Calculated properties

With PBEsol on HSE06 geometries, we obtain for a gallium-on-nitrogen antisite in GaN (gallium nitride) (charge 0, spin 1, about C3v symmetry, nucleus: Ga with 3 N at 1.96 to 1.97 Å and 1 Ga at 2.22 Å, 2.22 Å from the atom with the most spin) (remark: the isotropic part lacks core polarization) a ⁶⁹Ga isotropic hyperfine coupling of -61.1 MHz and a dipolar hyperfine coupling T(⁶⁹Ga) (A∥ = A_iso + 2T) of -0.42 MHz.